Crystal & Symmetry & Theory & Average nearest-neighbor distance at the 3-coordinate Ti site [Å] \\
\hline
TiFeSe2F2 & Pm & rev-vdW-DF2 & 1.996 \\